DFT results

* As2Se2S (R3m): r²SCAN and r²SCAN+rVV10 max. electronic part of the linear EO coefficient r 3.35 pm/V
* GaNbF6 (P312): r2SCAN meta-GGA max. electronic part of the linear EO coefficient r 1.30 pm/V
* hexagonal Zn₂Ti₃O₈ (No. 186): r2SCAN meta-GGA max. electronic part of the linear EO coefficient r 1.04 pm/V
* N2H9InP2O8 (Fdd2): r2SCAN meta-GGA max. electronic part of the linear EO coefficient r 0.60 pm/V